trigonal Zn<sub>2</sub>SiO<sub>4</sub> in P-3m1 was studied in DFT-PBEsol, where its elastic stiffness c13 equals 97.08 GPa, its elastic stiffness c33 equals 330.9 GPa, its elastic stiffness c44 equals 51.49 GPa and its Poisson's ratio from the Hill-averaged bulk and shear moduli equals 0.383.

Within DFT-r2SCAN, tetragonal ZrCoCu<sub>2</sub> in I4/mmm is found to have an elastic stiffness c13 of 127.5 GPa, an elastic stiffness c33 of 221.3 GPa, an elastic stiffness c44 of 81.29 GPa, a Poisson's ratio from the Hill-averaged bulk and shear moduli of 0.368, a longitudinal wave velocity of the polycrystalline aggregate of 5.129 km s⁻¹ and a transverse wave speed c<sub>T</sub> in a polycrystalline solid of 2.341 km s⁻¹.

Within DFT-PBEsol, Mg2HgZnS4 in I-42m is found to have an elastic stiffness c13 of 54.34 GPa, an elastic stiffness c33 of 75.62 GPa, an elastic stiffness c44 of 28.81 GPa, a Poisson's ratio from the Hill-averaged bulk and shear moduli of 0.353, a longitudinal wave velocity of the polycrystalline aggregate of 4.672 km s⁻¹ and a transverse wave speed c<sub>T</sub> in a polycrystalline solid of 2.228 km s⁻¹.

Within DFT-PBEsol, hexagonal Co<sub>2</sub>PdNi in P-6m2 is found to have an elastic stiffness c13 of 137.2 GPa, an elastic stiffness c33 of 385.2 GPa, an elastic stiffness c44 of 70.25 GPa, a highest spin moment of any atom of 1.792 μB, a Poisson's ratio from the Hill-averaged bulk and shear moduli of 0.321 and a longitudinal wave velocity of the polycrystalline aggregate of 5.814 km s⁻¹.

Within DFT-PBEsol, VFeGa in I4mm is found to have an elastic stiffness c13 of 174.3 GPa, an elastic stiffness c33 of 232.4 GPa, an elastic stiffness c44 of 115.3 GPa, a Poisson's ratio from the Hill-averaged bulk and shear moduli of 0.304, a longitudinal wave velocity of the polycrystalline aggregate of 6.327 km s⁻¹ and a transverse wave speed c<sub>T</sub> in a polycrystalline solid of 3.355 km s⁻¹.

Within DFT-PBEsol, rhombohedral SrAgIn<sub>2</sub> in R-3m is found to have an elastic stiffness c13 of 26.75 GPa, an elastic stiffness c33 of 45.16 GPa, an elastic stiffness c44 of 21.48 GPa, a Poisson's ratio from the Hill-averaged bulk and shear moduli of 0.301, a longitudinal wave velocity of the polycrystalline aggregate of 3.228 km s⁻¹ and a transverse wave speed c<sub>T</sub> in a polycrystalline solid of 1.721 km s⁻¹.

Within DFT-PBEsol, trigonal CsK<sub>2</sub>At<sub>3</sub> in P-3m1 is found to have an elastic stiffness c13 of 8.77 GPa, an elastic stiffness c33 of 13.96 GPa, an elastic stiffness c44 of 8.49 GPa, a Poisson's ratio from the Hill-averaged bulk and shear moduli of 0.300, a longitudinal wave velocity of the polycrystalline aggregate of 1.898 km s⁻¹ and a transverse wave speed c<sub>T</sub> in a polycrystalline solid of 1.014 km s⁻¹.

Within DFT-PBEsol, tetragonal U<sub>2</sub>SbN<sub>2</sub> in I4/mmm is found to have an elastic stiffness c13 of 71.91 GPa, an elastic stiffness c33 of 151.8 GPa, an elastic stiffness c44 of 31.11 GPa, a highest spin moment of any atom of 1.166 μB, a Poisson's ratio from the Hill-averaged bulk and shear moduli of 0.298 and a longitudinal wave velocity of the polycrystalline aggregate of 3.997 km s⁻¹.

Within DFT-PBEsol, rhombohedral LaTlSeTe in R3m is found to have an elastic stiffness c13 of 26.02 GPa, an elastic stiffness c33 of 49.24 GPa, an elastic stiffness c44 of 25.01 GPa, a Poisson's ratio from the Hill-averaged bulk and shear moduli of 0.275, a longitudinal wave velocity of the polycrystalline aggregate of 2.954 km s⁻¹ and a transverse wave speed c<sub>T</sub> in a polycrystalline solid of 1.646 km s⁻¹.

Within DFT-PBEsol, rhombohedral BaPdNiGa in R3m is found to have an elastic stiffness c13 of 30.28 GPa, an elastic stiffness c33 of 91.45 GPa, an elastic stiffness c44 of 12.57 GPa, a Poisson's ratio from the Hill-averaged bulk and shear moduli of 0.332, a longitudinal wave velocity of the polycrystalline aggregate of 3.585 km s⁻¹ and a transverse wave speed c<sub>T</sub> in a polycrystalline solid of 1.798 km s⁻¹.

tetragonal ZrRhAg<sub>2</sub> in I4/mmm was studied in DFT-PBEsol, where its elastic stiffness c13 equals 111.8 GPa, its elastic stiffness c33 equals 217.4 GPa, its elastic stiffness c44 equals 78.37 GPa, its Poisson's ratio from the Hill-averaged bulk and shear moduli equals 0.338, its longitudinal wave velocity of the polycrystalline aggregate equals 4.835 km s⁻¹ and its transverse wave speed c<sub>T</sub> in a polycrystalline solid equals 2.390 km s⁻¹.

Within DFT-PBEsol, rhombohedral ordered Mg<sub>0.4</sub>Cd<sub>0.6</sub>S<sub>0.8</sub>Se<sub>0.2</sub> in R3m is found to have an elastic stiffness c13 of 39.91 GPa, an elastic stiffness c33 of 90.24 GPa, an elastic stiffness c44 of 14.49 GPa and a Poisson's ratio from the Hill-averaged bulk and shear moduli of 0.364.